First-principles data

When a P atom occupying a Se lattice site (PSe) in MnAgIn2Se4 (I-42m) (1/16 substitution) is calculated with DFT-r2SCAN, the substitutional energy is 0.17 eV. When an Au atom occupying a Co lattice site (AuCo) in CoPd3Si4 (Pm) (1/4 substitution) is calculated with MACE-MPA-0 (machine-learned potential), the substitutional energy is 1.39 eV. We ran DFT-HSE06 on a Cd atom occupying an In lattice site (CdIn) (site 3 of 3) in InAlP2 (Pm) (1/6 substitution) (remark: doubtful: it includes the strain energy of another functional's geometry) and found that its substitutional energy is 1.51 eV. We ran DFT (LDA) on a Zr atom occupying an Y lattice site (ZrY) in MgYRh (P31m) (1/9 substitution) (remark: doubtful: it includes the strain energy of another functional's geometry) and found that its substitutional energy is 0.56 eV. When a Si atom occupying a Ga lattice site (SiGa) in Cu2GaAlO4 (P-3m1) (1/4 substitution) is calculated with DFT (LDA) (remark: doubtful: it includes the strain energy of another functional's geometry), the substitutional energy is -0.40 eV. We ran DFT-r2SCAN on a Na atom occupying a Ca lattice site (NaCa) in CaYCuSTe2 (Cmcm) (1/6 substitution) and found that its substitutional energy is 2.11 eV. When a Mo atom occupying an I lattice site (MoI) (site 1 of 2) in RbAuI4O12 (C2) (1/8 substitution) is calculated with DFT-HSE06 (remark: doubtful: it includes the strain energy of another functional's geometry), the substitutional energy is -5.67 eV. When a N atom occupying a P lattice site (NP) (site 3 of 4) in Ga2Al5P4As3 (R3m) (1/16 substitution) is calculated with SevenNet-0 (machine-learned potential), the substitutional energy is 0.50 eV.